{"formula": "thallium lanthanum chloride (Tl₂LaCl₅)", "sg": "Pnma", "xc": "HSE06", "calculated direct band gap [eV]": 4.35, "calculated band gap in the presence of spin-orbit coupling [eV]": 4.04}